| compound | space group | case | theory | remark | result |
|---|---|---|---|---|---|
| HfZrO4 (hafnium zirconate) | Pc, No. 7 | O monovacancy next to an Y dopant on a Zr site, at an O site coordinated by 1 Hf and 2 Zr (mean distance 2.11 Å), magnetic moment 0 μB in charge state +1 and 1 μB in charge state 0 | HISS | the host also self-traps holes; such values missed their lab check | vertical photoluminescence energy for hole capture at charge 0 3.27 eV; vertical excitation energy from the VBM to the defect level, initial charge state +1 5.79 eV |
| hydrogen interstitial defect in a-In-La-O, In/La = 5/1 | - | averaged over sites | DD-PBE0 | a learned potential made the glass; not checked against measurements; some of its traps are shallow in r2SCAN, and may ionise in a larger cell | Ec − ε(+1/-1) -0.34 eV; trap depth below EC of the (+1/-1) level, after any downhill migration hop in each charge state -0.34 eV |